First-principles data

ZrCa2O4 in Pbam
functional: rigid-ion Morse (force field)
volume: 14 Å³/atom

InNb4C2Se(11-20) in P-6m2, 8.1 Å thin film
functional: HSEsol
calculated bandgap energy: 0.0 eV

PtRb4As2 in R-3m, tellurium-on-arsenic substitution (Te_As), 1 out of 8
functional: TM
remark: doubtful: it includes the strain energy of another functional's geometry
substitutional energy: -1.3 eV

Tl5LaS4 in C2/m
functional: GW (G₀W₀@PBEsol)
calculated direct band gap: 2.080 eV